DFT results

r2SCAN with HSE06 band edges run on ordered Sc0.125Al0.875N (space group Cm, no. 8), H_N, chemically ordered alloy, 4b position with a first shell of 3 Al and 1 Sc at a mean radius of 1.91 Å finished: most positive stable charge state = 2 e, lowest stable defect charge state = -2 e
HSE06 run on magnesium oxide (MgO) (space group Fm-3m, no. 225), Ag_i (remark: a lower state may be missing; a charge may not be stable; the carriers may be the host's own; this method missed its lab check) finished: most positive stable charge state = 3 e
r2SCAN with HSE06 band edges run on beta-Ga2O3, Mn_Ga, at the 4i position with 6 O nearest neighbours at 2.00 Å on average (remark: this method missed its lab check) finished: most positive stable charge state = 1 e, lowest stable defect charge state = -1 e
r2SCAN with HSE06 band edges run on hafnium oxide (HfO2) (space group Pca2_1, no. 29), Pb_Hf (remark: a further charge may be stable) finished: most positive stable charge state = 0.00 e, lowest stable defect charge state = -2 e
DD-RSH-CAM run on wurtzite ZnO (space group P6_3mc, no. 186), Rh_Zn (remark: a further charge may be stable) finished: most positive stable charge state = 3 e, lowest stable defect charge state = 0.00 e
DD-RSH-CAM run on romarchite (SnO), P_i (remark: a further charge may be stable; a lower state may be missing; this method missed its lab check) finished: most positive stable charge state = 0.00 e, lowest stable defect charge state = -1 e
DD-RSH-CAM run on ordered Hf0.5Zr0.5O2 (space group Cmmm, no. 65), Ta_i (remark: a lower state may be missing; this method missed its lab check) finished: most positive stable charge state = 5 e
DD-RSH-CAM run on zincblende ZnSe (space group F-43m, no. 216), B_i (remark: a lower state may be missing; this method missed its lab check) finished: most positive stable charge state = 3 e, lowest stable defect charge state = -1 e
HSE06 run on ZB GaAs, Pd_Ga (remark: a charge may not be stable) finished: most positive stable charge state = 1 e, lowest stable defect charge state = -2 e
r2SCAN with HSE06 band edges run on β-Si3N4 (space group P6_3/m, no. 176), B_N, Wyckoff 2c, CN = 3 (Si), d_avg = 1.73 Å finished: most positive stable charge state = 2 e, lowest stable defect charge state = -2 e
HSE06 run on h-BN, Mn_B (remark: this method missed its lab check) finished: most positive stable charge state = 1 e, lowest stable defect charge state = -1 e
r2SCAN with HSE06 band edges run on Al7BN8 (space group Cm, no. 8), La_B, chemically ordered alloy (remark: a further charge may be stable) finished: most positive stable charge state = 1 e
r2SCAN+rVV10 with HSE06 band edges run on 2H-WSe2 (space group P63/mmc), interstitial Mn (remark: a lower state may be missing; a further charge may be stable) finished: most positive stable charge state = 2 e
r2SCAN with HSE06 band edges run on wurtzite InN, Ru_In (remark: a further charge may be stable; this method missed its lab check) finished: most positive stable charge state = 3 e
HSE06 run on hafnon (HfSiO4), As_O (remark: a further charge may be stable; not checked against measurements) finished: most positive stable charge state = 5 e, lowest stable defect charge state = -1 e
r2SCAN with HSE06 band edges run on ZrO2 (space group Pca21), Ge on Zr's site (remark: the carriers may be the host's own; a charge may not be stable) finished: most positive stable charge state = 2 e